Computed values

HSEsol gives neutral V<sub>Ge</sub> (site 4 of 9) in ordered Ge<sub>0.9</sub>Si<sub>0.1</sub> (#8) (30-atom host supercell) (remark: doubtful: the moment doesn't fit the electron count, so bands are partly filled on this k-mesh) a calculated gap between the highest occupied and lowest unoccupied levels of 0.000 eV, a total magnetic moment per cell of 1 μB and a highest spin moment of any atom of 0.107 μB. PBE+rVV10L gives the (001) facet of TiN (4.3 Å thick film) a calculated bandgap energy of 0.0 eV. When bulk TiN (rock-salt (B1), Fm-3m) is measured, the band gap is 0 eV (a metal, no gap). PBE+D2 gives neutral V<sub>Ge</sub> (site 3 of 5) in ordered Si<sub>0.5</sub>Ge<sub>2.5</sub>N<sub>4</sub> (#9) (supercell size: 28 atoms, reference: pure elements) (remark: doubtful: it includes the strain energy of another functional's geometry) a ΔE<sub>f</sub> of 9.1 eV. DFT (r2SCAN) gives the (11-20) facet of Ca<sub>2</sub>N (#166) (3.6 Å thick film) (remark: doubtful: it includes the strain energy of another functional's geometry) an E<sub>surf</sub> of 0.7 J m⁻². DFT (r2SCAN) predicts that the (110) facet of ZrGeTe<sub>4</sub> (#36) (11.5 Å thick film) has an E<sub>vac</sub> − E<sub>CBM</sub> of 4.2 eV. PW91 gives CaAl<sub>2</sub>Si<sub>2</sub> (#164) a density of states within about 0.4 eV of the Fermi energy of 0.142 states/eV per atom. hybrid DFT (HSE06) predicts that neutral Si<sub>i</sub> in Ge<sub>2</sub>SiN<sub>4</sub> (#11) (28-atom host supercell) has a calculated gap between the highest occupied and lowest unoccupied levels of 1.765 eV. PBE+D3(BJ) gives ordered NbWS<sub>2.5</sub>Se<sub>1.5</sub> (#156) a cell length a of 3.269 Å and a c lattice constant of 24.58 Å.